Calculated properties

orthorhombic PdNi$_6$AgIn$_4$ (Pmm2, no. 25), +1.5% biaxial strain in the (001) plane
functional: DFT (PBE)
density of states within about 0.4 eV of the Fermi level: 0.764 states/eV per atom
energy relative to the unstrained cell: 4.002 meV/atom
mean in-plane stress, positive in tension: 2.362 GPa

trigonal SiSSe (P3m1, no. 156)
functional: rVV10
energy of formation: -0.38 eV/atom

tetragonal RbCs$_3$BrICl$_2$ (P4/mmm, no. 123)
functional: PET-OMat-S (machine-learned potential)
volume: 49.1 Å³/atom

trigonal Ga$_3$Te$_2$S (P3m1, no. 156), P3m1 order with 33% unlike pairs
functional: WC
remark: doubtful: it includes the strain energy of another functional's geometry
energy relative to the P-3m1 order with 33% unlike pairs: 0.072 meV/atom